Task: estimate the RPBE//rev-vdW-DF2 result for Al(CH3)3* → Al(CH3)2* + CH3* on Rh(100) (remark: this method puts whole depositions too far uphill).
Answer: Δ_rE for separately adsorbed species -0.26 eV